compound  system  method  Bader charge of the reacting Nb atom at the transition state [e]  Bader charge of the reacting F atom at the transition state [e]
Nb(110) at a terrace loading of 0.8 F/nm²  etch step *NbO + *F → NbOF(g) (the Nb is an adatom, and takes F from the terrace), cell area 1.23 nm²  r2SCAN+rVV10  0.42  -0.81